Computed values

Formula & Space group & Case & Functional & Remark & Result \\
\hline
Mn$_{2}$GaO$_{6}$ & Pnnm, No. 58 & - & r2SCAN & - & volume 9 Å³ per atom \\
Hf$_{3}$NiPt$_{2}$ & Cmcm, No. 63 & - & r2SCAN & - & shear modulus 52 GPa; Young's modulus 142 GPa \\
Ge$_{3}$Se$_{4}$Br$_{4}$ (310) & P-42m, No. 111 & - & r²SCAN+rVV10 & perhaps lowered by a distortion & surface energy 0.1 J/m² \\
Ni$_{8}$Zn$_{3}$In$_{3}$Sn$_{10}$ & R3m, No. 160 & - & r2SCAN & - & energy of formation -0.2 eV per atom \\
Be$_{2}$InNb$_{6}$O$_{11}$ & P-3m1, No. 164 & - & r2SCAN & - & energy of formation -2.4 eV per atom \\
Zr2N2Te & P63/mmc & - & r2SCAN & - & volume 17 Å³ per atom \\
WC-type HfS (10-12) & - & - & r²SCAN+rVV10 & - & surface energy 2.0 J/m² \\
ZnV$_{3}$O$_{8}$ & Iba2, No. 45 & - & r²SCAN+U & - & shear modulus 46 GPa; Young's modulus 122 GPa \\
Cu$_{3}$SbTe$_{4}$ (110) & I-42m, No. 121 & - & r²SCAN+rVV10 & - & surface energy 0.4 J/m² \\
NdRuSi & P4/nmm, No. 129 & - & r²SCAN+rVV10 & - & density 7.44 g/cm³; energy above competing phases -29 meV/atom; states at Fermi level 0.68 per eV per atom \\
Sr$_{2}$CuO$_{2}$I$_{2}$ & I4/mmm, No. 139 & - & r²SCAN+U+rVV10 & - & density 5.43 g/cm³; energy above competing phases -33 meV/atom \\
Ac$_{2}$SnO (011) & Cmcm, No. 63 & - & r2SCAN & - & surface energy 0.8 J/m² \\
RbK3Sc36Zr16O8 & P-6m2 & - & r2SCAN & - & shear modulus 43 GPa; Young's modulus 107 GPa \\
Nb6Co3NiSi2 & R-3m & - & r2SCAN & - & net moment 0.3 μB per atom \\
InAlWO6 & P321 & - & HSE06 & - & calculated band gap 4.2 eV \\
Ac$_{2}$TiO$_{5}$ & Pna2$_{1}$, No. 33 & - & r²SCAN, under hydrostatic pressure & - & bulk modulus under hydrostatic pressure 99 GPa \\
MnW6O12 & R-3 & - & HSE06 & - & calculated band gap 1.9 eV \\
ZrW$_{2}$ (111) & Fd-3m, No. 227 & - & r2SCAN & - & surface energy 3.2 J/m² \\
antiperovskite Mg$_{3}$AsN & - & - & r²SCAN, with the LDA for the positron & - & positron lifetime in the perfect crystal 165 ps \\
Hg$_{2}$CdTe$_{2}$Se & Cmc2$_{1}$, No. 36 & - & r²SCAN+rVV10 & - & net moment 0.0 μB per atom \\
Zr3TeO8 & P-1 & (210) surface & r2SCAN & - & surface energy 0.8 J/m² \\
PdIn$_{7}$V$_{7}$O$_{28}$(SO$_{4}$) & P1, No. 1 & - & r²SCANh & - & energy of formation -2.1 eV per atom \\
MnTa2O6 & P42/mnm & - & r²SCANh & - & net moment 0.0 μB per atom \\
Ti$_{2}$Cu$_{2}$O (01-12) & P-3m1, No. 164 & - & r2SCAN & - & surface energy 1.2 J/m² \\